DFT results

calcium monoaluminate [No. 11], H replacing O (HO) (site 3 of 4), 6.25% H substitution / GW (G₀W₀@HSE06) (remark: doubtful) / computed gap between filled and empty levels 2.435 eV
Ca3STe2 [No. 164], neutral Li interstitial (Li(i)), 24-atom supercell / r2SCAN50 / computed gap between filled and empty levels 0.000 eV
CsI4Tl [No. 14], Cl replacing I (ClI) (3-fold site), substitution level 1/16 / DSH / computed gap between filled and empty levels 3.081 eV
ClGdO3Se [No. 62], F replacing O (FO) (2-fold site), substitution level 1/12 / r2SCANh / computed gap between filled and empty levels 2.196 eV / net spin moment of the cell 27 μB / largest spin moment on one atom 6.936 μB
Ga2InP3 [No. 31], neutral Ga-on-P antisite defect (GaP) (next to 1 Ga and 3 In), 24-atom supercell / PBEsol / computed gap between filled and empty levels 0.000 eV
GeBi4Te7 [P-3m1], Er substituting for Bi (site 2 of 2), 1 in 12 / HISS / computed gap between filled and empty levels 1.157 eV / net spin moment of the cell 3 μB / largest spin moment on one atom 3.010 μB
wurtzite gallium monoarsenide [No. 186], Sb replacing Ga (SbGa), substitution level 1/18 / HSE06 / computed gap between filled and empty levels 0.072 eV / largest spin moment on one atom 0.000 μB
Au4Hf2Sn4Zr [No. 42], Zn replacing Sn (ZnSn) (site 1 of 2), substitution level 1/12 / PBEsol / computed gap between filled and empty levels 0.000 eV
Al3NP2 [No. 44], C replacing N (CN), substitution level 1/9 / PBEsol / computed gap between filled and empty levels 0.000 eV
AsCd2Sb3Sn2 [No. 5], Bi replacing Cd (BiCd), substitution level 1/8 / HSE06 / computed gap between filled and empty levels 0.000 eV
AlBaFGe [No. 129] / PBEsol+D3(BJ) / computed gap between filled and empty levels 0.000 eV
BeCrS7Y3 [No. 173], neutral missing S atom (VS) (site 3 of 3), 24-atom supercell / SCAN0 (remark: not the ground state) / computed gap between filled and empty levels 2.491 eV / net spin moment of the cell 8 μB / largest spin moment on one atom 3.698 μB
C8Si5Ti3 [No. 6], neutral missing C atom (VC) (site 6 of 8), 32-atom supercell / HISS / computed gap between filled and empty levels 0.099 eV / largest spin moment on one atom 0.387 μB
HfS4Se2Zr2 [No. 164], Br replacing Se (BrSe), substitution level 1/8 / r2SCAN+rVV10 / computed gap between filled and empty levels 0.000 eV
ZnBF5 [C2/c], Bi substituting for Zn, 1 in 4 / RS-DDH / computed gap between filled and empty levels 5.362 eV / net spin moment of the cell 1 μB / largest spin moment on one atom 0.233 μB
α-GeO8P2Sr, neutral H interstitial (H(i)), 48-atom supercell / DD-PBE0 / computed gap between filled and empty levels 3.617 eV / net spin moment of the cell 1 μB / largest spin moment on one atom 0.258 μB
Cd3O8Sn2Zn [No. 6], neutral missing Sn atom (VSn) (site 1 of 2), 28-atom supercell / HISS / computed gap between filled and empty levels 1.180 eV / net spin moment of the cell 4 μB / largest spin moment on one atom 0.894 μB
AlAs8Ga3In4 [No. 6], neutral missing In atom (VIn) (site 3 of 4), 32-atom supercell / DSH (remark: doubtful: the moment doesn't fit the electron count, so bands are partly filled on this k-mesh) / computed gap between filled and empty levels 0.000 eV / net spin moment of the cell 2 μB / largest spin moment on one atom 0.379 μB
Pt4S3Se4Te [Cm] / optB86b-vdW / computed gap between filled and empty levels 0.000 eV
Cl2CoO8, freestanding sheet / PBEsol / computed gap between filled and empty levels 0.449 eV
lanthanum diphosphide [No. 9], Sm replacing La (SmLa) (site 2 of 4), substitution level 1/8 / DD-PBE0 / computed gap between filled and empty levels 0.320 eV / net spin moment of the cell 5 μB / largest spin moment on one atom 5.304 μB
CaGe3S4 [Pm], Al substituting for Ge (site 1 of 3), 8.33% Al / LDA / computed gap between filled and empty levels 0.000 eV
MgAg2SiSSe3 [Cm], Hg substituting for Ag, 1 in 8 / optB88-vdW / computed gap between filled and empty levels 0.000 eV
In2Ga4As5Sb [C2], neutral As interstitial, 24-atom cell / r2SCAN+D3(BJ) / computed gap between filled and empty levels 0.000 eV